gas-phase ion-pair formation e⁻ + InMe2(OMe) → InMe(OMe)⁺ + CH3⁻ + e⁻ / CCSD(T)//ωB97X-D3(BJ) (remark: not checked against measurements) / 0 K thermochemical limit for the reaction: 9.19 eV
aqueous conversion of [Cu(H2NSO3)(H2O)3] (roughly tetrahedral, singlet, ligand bound by 1 amide N) to [Cu(H2NSO3)(H2O)] (linear, singlet, ligand bound by 1 amide N), balanced by liquid water; ligand, in any protonation state: sulfamate / r2SCAN-D4/SMD//B3LYP-D4 with no outer waters (remark: not checked against measurements) / standard ΔG at 25 °C: -0.5 kJ/mol
(100) facet of δ-ZnCl2, top Zn atom (originally bonded to 4 Cl) carrying 1 OCH3 (the surface has 1 Cl fewer), 1.82 nm² cell / r2SCAN+rVV10 / Bader atomic charge of Zn: 1.24 e / total Bader charge on the ligands: -0.64 e / Zn atom outward displacement: -0.10 Å / shortest bond distance from the Zn atom to the surface: 2.25 Å / N_b(Zn–surface), remaining: 3
interstitial H at the Σ5 (310)[001] symmetric tilt grain boundary in θ-CuAl2, one solute atom per 0.91 nm² / DFT-r2SCAN (remark: not checked against measurements) / Rice-Wang embrittlement energy per solute atom, signed negative for embrittlers and positive for cohesion enhancers, solute at its lowest-energy site on either fracture surface: -0.78 eV / solute-induced change in work of separation, with the solute at its most stable site on either fracture surface: -0.14 J/m^2 / surface binding energy of the solute with respect to an interstitial site in bulk CuAl2, most stable site on either fracture surface, negative for binding: -0.75 eV
amorphous In-Ga-Zn-O (In:Ga:Zn = 3:1:2), O atom (bonded to 1 In and 3 Zn at 2.00 to 2.10 Å), defect-free, quenched sample 3 / LAK on r2SCAN geometries (remark: such values missed their lab check; a learned potential made the glass) / nuclear quadrupole coupling constant C_Q of ¹⁷O: -2.46 MHz
zinc-blende GaP (F-43m, cubic), magnesium interstitial migration, path: the lowest for long-range travel, charge +2 / DFT-HSE06 (remark: not checked against measurements) / lowest principal value of the elastic dipole difference, saddle point minus orientation-averaged ground state (positive = expansive): -2.6 eV / intermediate principal value of the saddle-point elastic dipole tensor relative to the orientation-averaged ground state (positive = expansive): 3.7 eV / highest principal value of the activation elastic dipole tensor (saddle point minus orientation-averaged ground state, positive for expansion): 3.7 eV
Ge-O bond breaking by H3PO4(aq) in SiGe modeled as a GeH2(SiH3)-OH cluster, 3 further explicit waters, etchant at 1 mol/L, associative path / ωB97M-V/SMD//B3LYP-D4 (remark: this method missed its lab check) / ΔG(separated reactants → reactant complex) at 25 °C: 17.2 kJ/mol / activation free energy ΔG‡ from the isolated reactants to TS1 at 25 °C (H transfer with formation of the Ge-O bond): 46.4 kJ/mol / ΔG(separated reactants → intermediate adduct) at 25 °C: 9.3 kJ/mol / Gibbs energy ΔG of the post-reactive complex relative to the reactants at infinite separation (25 °C): -2.2 kJ/mol
anatase TiO2:Y,F (1 Y replacing Ti, 1 F replacing O, 16-formula-unit cell), lowest arrangement found, stress-free, space group Pm, the ideal anatase cell's axes a ≤ b / PBEsol on r2SCAN+rVV10 geometries (remark: not checked against measurements) / ⟨Z*_aa⟩ of Ti: 6.30 e / bb component of the Born effective charge tensor averaged over Ti sites: 6.41 e / mean Born effective charge Z*_cc of Ti: 5.60 e / ⟨Z*_aa⟩ of Y: 3.68 e / bb component of the Born effective charge tensor averaged over Y sites: 4.57 e / mean Born effective charge Z*_cc of Y: 4.22 e
isolated system of one neutral arsenic atom and one neutral platinum atom, lowest electronic state found, spin-unrestricted / scalar-relativistic r2SCAN / net number of unpaired electrons at 0.8 Å: 1 / net number of unpaired electrons at 0.9 Å: 1 / net number of unpaired electrons at 1 Å: 3 / net number of unpaired electrons at 1.1 Å: 3 / net number of unpaired electrons at 1.2 Å: 1 / net number of unpaired electrons at 1.3 Å: 1
wurtzite GaN, (0001) film at +3% biaxial strain / DFT-r2SCAN (remark: not checked against measurements) / lattice parameter a: 3.279 Å / unit-cell dimension along the c axis: 5.110 Å
(001) face of silicon (2×1 structure, rest of the surface covered with H), band of the antisymmetric C-H stretch of CH3 bonded to Ge (2 modes per cell) at the reacting site after the step SiH3CH3(g) → SiH3* + CH3* (at the two atoms of one dimer (bare Ge and bare Ge)), 2.4 nm² cell / r2SCAN+rVV10 (remark: the product may have lower forms) / position of the band's lowest-lying mode in the harmonic approximation: 3125 cm^-1 / highest harmonic normal-mode frequency within the band: 3131 cm^-1
[Zn(C3H2O4)(H2O)4] species in an aqueous medium, octahedral, singlet, ligand bound by 2 carboxyl O; ligand, in any protonation state: malonate / B3LYP-D4/C-PCM with no outer waters / internuclear distance between the most positively charged H and the O bonded to it: 0.971 Å / zero point energy E_ZP: 397.0 kJ/mol / number of atoms directly bonded to the zinc atom: 6
the reaction IrCl(CO)3(g) + Al(CH3)2Cl(g) + 1/2 H2(g) → Ir(s) + Al(CH3)Cl2(g) + 3 CO(g) + CH4(g) / ωB97M(2) with measured sublimation enthalpies (remark: the same calculation in ωB97M-V missed its lab check) / heat of reaction at 298 K (ΔH): 0.18 eV
hydrogen-terminated 4H-SiC(0001) surface, reaction H* + H* → H2(g) (recombinative desorption) at two neighbouring top atoms (Si-H and Si-H), 0.98 nm² cell / HSE06-D3(BJ)//r2SCAN+rVV10 (remark: r2SCAN+rVV10 missed its lab check on barriers; a spin crossing wasn't calculated) / activation energy: 3.32 eV / overall activation energy, largest rise from any state to a later one, with desorption included: 3.36 eV
gaseous TaF3Cl2, name: dichlorotrifluorotantalum / ωB97M-V//ωB97X-D3(BJ) (remark: not checked against measurements) / first vertical ionization energy: 12.70 eV / adiabatic ionisation potential (AIP): 10.95 eV / vertical electron affinity EA_v: 1.28 eV / electron affinity (adiabatic): 2.05 eV / anion VDE: 2.69 eV
gas-phase reaction SiF3(dmp) → SiF3 + dmp, dmp: 3-dimethylaminopropyl / a collision-limit estimate on PBE0-D3(BJ) (remark: not checked against measurements) / log₁₀ of the upper-bound high-pressure-limit rate coefficient in s⁻¹ at 200 °C: -24.4 / log₁₀ of the upper-bound high-pressure-limit rate coefficient in s⁻¹ at 300 °C: -16.4 / log₁₀ of the upper-bound high-pressure-limit rate coefficient in s⁻¹ at 400 °C: -10.8